DFT results

Compound, Case, Theory, Remark, Result
(0001) face of ruthenium with 25% of its hcp hollows filled by oxygen in a 2×2 superstructure, "surface Ru atom (bonded to 9 Ru, and to C and Al of the adsorbate; 1.1 Å below the adsorbate-free surface's top heavy atom) beside reacted AlMe3 (split into C2H6Al (on O and Ru) and CH3 (on Ru)), 0.99 nm⁻² coverage", RPBE ΔSCF on r2SCAN+rVV10 geometries, "its lab check passed, but had no case like this; other products may be lower", "Ru 3d5/2 binding energy (referenced to the Fermi level, calibrated to one measured line) 279.70 eV; Ru 3d5/2 binding energy shift relative to the substrate peak -0.30 eV"
"bare, unpassivated (110) RuAl", "surface Ru atom (bonded to 6 Al and 4 Ru, and to C and Si of the adsorbate; 0.3 Å above the adsorbate-free surface's top heavy atom) beside reacted SiMe3(NHSiMe3) (split into C5H16NSi2 (on Ru) and CH3 (on Ru)), 1.00 nm⁻² coverage", PBEsol ΔSCF on r2SCAN+rVV10 geometries, "its lab check passed, but had no case like this; its calibration, in a metal, may not carry over; other products may be lower", "Ru 3d5/2 binding energy (referenced to the Fermi level, calibrated to one measured line) 279.05 eV"